When a lanthanum atom occupying a zirconium lattice site (LaZr) in m-ZrO2 (charge +1, spin 1, about C1 symmetry, nucleus: Zr with 7 O at 2.03 to 2.33 Å, 3.96 Å from the atom with the most spin) is calculated with DD-PBE0 on HSE06 geometries (remark: a lower, rearranged state exists; the isotropic part is numerically unsure by about 3 MHz; the isotropic part lacks core polarization), the isotropic ⁹¹Zr hyperfine coupling a is -4.01 MHz.

When an iron atom occupying a hafnium lattice site (FeHf) in ZrHfO4 (Pc, monoclinic) (polar orthorhombic phase, Hf and Zr in alternate (001) planes, charge +2, spin 2, about C1 symmetry, nucleus: Zr with 7 O at 2.01 to 2.35 Å, 3.28 Å from the atom with the most spin) is calculated with DD-PBE0 on HSE06 geometries (remark: hardly checked against measurements for such a metal; a lower, rearranged state exists; the ground state is unsure; the isotropic part is numerically unsure by about 3 MHz; the isotropic part lacks core polarization), the isotropic ⁹¹Zr hyperfine coupling a is -3.81 MHz.